At the LDA level, zinc-blende SnGe shows a bulk modulus K of 56 GPa.
At the Stillinger-Weber (force field) level, trigonal Zn4SSe2Te (space group P3m1) shows a bulk modulus K of 85 GPa.
At the SevenNet-l3i5 (machine-learned potential) level, monoclinic TaNb2CP2 (space group Cm) shows a bulk modulus K of 225 GPa.
At the WC level, rock-salt GaN (space group Fm-3m) shows a bulk modulus K of 251 GPa. In the lab, it shows a bulk modulus of 208 GPa (NaCl type, bulk material, high-pressure phase, high-pressure X-ray diffraction).
At the r2SCAN level, C (space group Fd-3m) shows a bulk modulus K of 456 GPa. Experimentally, it has a bulk modulus of 442 GPa (diamond, isothermal).
At the MACE-MPA-0 (machine-learned potential) level, Co2PtPd3Ni6 (space group Pmm2) shows a bulk modulus K of 196 GPa.
At the PBEsol level, Sn4SSe3 (space group Pmmm) (on the lattice of Cd4SSe3) shows a bulk modulus K of 111 GPa.
According to PET-OMat-S (machine-learned potential), HfTi2NiSi4 (space group Pm) has a bulk modulus K of 135 GPa.